rhombohedral Ga₃Al₂PAs₄ in R3m, no. 160 by DFT-HSE06 (remark: without LO-TO splitting) -> highest zone-center phonon frequency 389 cm⁻¹
trigonal TlCdPCl₆ in P312, no. 149 by DD-PBE0 -> calculated smallest direct gap 4.365 eV
tetragonal barium platinum zinc silicide BaPtZn₂Si in I4mm, no. 107 by r²SCAN+SOC -> volume 20.6 Å³ per atom
NbPtS2Se2 in P-3m1 by DFT (LDA) -> formation energy -0.72 eV per atom
rhombohedral zirconium ruthenium silicide Zr₂Ru₃Si in R3̄m, no. 166 by DFT-PBEsol -> density of states within about 0.2 eV of the Fermi level 1.003 states/eV per atom, shear modulus (Hill average) 65.22 GPa, Young's modulus (Hill average) 177.8 GPa, elastic constant C11 318.7 GPa, elastic constant C12 158.0 GPa, elastic constant C13 169.8 GPa
CaCoRuGe2 in I-4m2 by HSE12 -> calculated band gap 0.00 eV
trigonal scandium gallium aluminum phosphide Sc₂GaAl₃P₆ in P31m, no. 157 by DFT-PBEsol -> mean electron effective mass 1.20 electron masses
hexagonal tantalum hafnium boride Ta₂HfB₆ in P6/mmm, no. 191 by WC -> volume 9.3 Å³ per atom
rhombohedral sodium zinc arsenide Na₄ZnAs₂ in R3̄m, no. 166 by WC -> calculated band gap 0.52 eV
MgAs2 in I4122 by DFT-PBEsol -> volume 23.7 Å³ per atom
monoclinic indium aluminum gallium oxide InAlGa₂O₆ in Cm, no. 8 by DFT-r2SCAN -> mean electron effective mass 0.28 electron masses
hexagonal rubidium yttrium thallium sulfide RbY₂TlS₄ in P6̄m2, no. 187 by DFT (LDA) -> calculated band gap 1.90 eV
zinc-blende BeSe, under biaxial strain of +3% in the (001) plane, other dimensions fixed by r²SCAN-L -> energy relative to the unstrained cell 16.43 meV/atom, mean in-plane stress, positive in tension 4.853 GPa
pyrochlore Lu₂Ti₂O₇ in Fd3̄m, no. 227 by LDA (VWN) -> calculated band gap 2.54 eV
rhombohedral In₃Ga₂P₂Sb₃ in R3m, no. 160 by DFT-r2SCAN -> lattice constant a 4.331 Å, lattice constant c 53.40 Å, density 5.231 g/cm³, mean distance to the nearest neighbour 2.613 Å
hexagonal calcium rhodium phosphide CaRhP in P6₃/mmc, no. 194 by DFT-r2SCAN -> volume 19.5 Å³ per atom